[transition-state theory on rev-vdW-DF2//r2SCAN+rVV10 (no better than guessing on published processes)] bare Cu(111) versus amorphous Si3N4 with 4.3 NH2 and 4.3 NH per nm², initial uptake of bis(acetylacetonato)dioxomolybdenum with no inhibitor, precursor at 10 Pa (remark: this method missed its lab check on sticking probabilities; first steps on ideal surfaces, not a film's selectivity; one patch of a glass that a learned potential made; the slab has a lower form; this approach missed its lab check on selectivity; uptake on Cu(111) may be too high; uptake on Si3N4 may be too low): log10 of the uptake rate ratio of Cu(111) to Si₃N₄ at 250 °C = 0.9, log10 of the uptake rate ratio of Cu(111) to Si₃N₄ at 350 °C = 0.7